Ni$_{7}$GaP$_{2}$ in I4/mmm, no. 139 | r2SCAN meta-GGA | first-neighbor distance r(Ni–P) 2.19 Å | first-neighbor distance r(Ni–Ga) 2.52 Å | smallest nickel–nickel separation d$_{min}$ 2.52 Å